| Compound | Space group | Case | Theory | Surface energy [J m⁻²] |
|---|---|---|---|---|
| Y6PSe3S2 | C2/m | (010) surface, 17.7 Å film | DFT-r2SCAN | 1.03 |